DFT results

We ran GGA-PBEsol on HfZrTa2S8 in P422 (on the lattice of HfZrTi2S8) (remark: doubtful: the average over energy may be far from the value at the Fermi level itself, and can even change the other way) and found that its mean density of states in a window of roughly ±0.4 eV centred on EF is 0.566 states/eV per atom.
We ran WC on L10 PtV and found that its mean density of states in a window of roughly ±0.4 eV centred on EF is 0.810 states/eV per atom.